otherwise clean Si(001)-2×1 with its in-plane lattice constant strained by −3.0%, reaction H* + H* → H2(g) (recombinative desorption) at the two atoms of one dimer (Si-H and Si-H), cell cross-section 2.22 nm² parallel to the surface by r2SCAN+rVV10 -> ΔE_ZPE of activation -0.10 eV, zero-point vibrational energy (ZPVE) correction to the reaction energy for forming the separated products -0.16 eV
low-cristobalite SiO₂(101) carrying 4.9 single (Q³) SiOH groups per 100 Å², reaction O-H* + TiI4 → O-TiI3* + HI (first ligand exchange), calculated in a cell of 1.63 square nanometers by r2SCAN+rVV10 -> ΔZPE (adsorbed reactants → transition state) -0.12 eV, vibrational zero-point contribution to the saddle-point energy relative to the reactants at infinite separation -0.11 eV, zero-point energy correction to the adsorption energy before reaction 0.01 eV, zero-point energy correction to the reaction energy (separated reactants to separated products) -0.16 eV